Compound & Space group & System & Functional & Calculated gap between the highest occupied and lowest unoccupied levels [eV] \\
\hline
monoclinic InGa$_4$NAs$_4$ & Cm & - & HSE06 & 0.106 \\
monoclinic W$_4$STe$_7$ & Cm & neutral W vacancy (site 2 of 4), 24-atom cell & HSE06 & 0.000 \\
trigonal HgP$_2$ & P-3m1 & substitutional Te impurity at the P site, 1 in 18 & LDA & 0.000 \\
C40 molybdenum disilicide & - & substitutional Re impurity at the Mo site, 1 in 9 & SCAN+rVV10 & 0.000 \\